Simulation summary

Calculations on ZnTi$_{3}$Zr (P$\bar{1}$) with r2SCAN yield an average volume per atom of 18 Å³ per atom. With r2SCAN, we obtain for AuPtLa$_{2}$ (P2$_{1}$/m) an interband ε$_{2}$ at 3 eV of 9.4 and an interband ε$_{2}$ at 5 eV of 6.9. With r2SCAN, we obtain for Sc5ZrRu4 (P4/mmm) a bare Drude plasma energy of 4.94 eV, a minimum unscreened ħω_p over polarizations of 3.49 eV, a lowest plasmon excitation energy of 11.91 eV, a solar absorptance of an opaque sample of 42 %, a luminous transmittance of a 10 nm thick film of 30 % and a width of the hyperbolic frequency range of 0.00 eV. With r2SCAN shifted to the HSE06 gap, we obtain for PbCuScSeS2 (Cmcm) a n (E ∥ a, λ = 589 nm) of 3.65, a real part of the refractive index for E ∥ b at 589 nm of 3.46 and a n (E ∥ c, λ = 589 nm) of 3.52.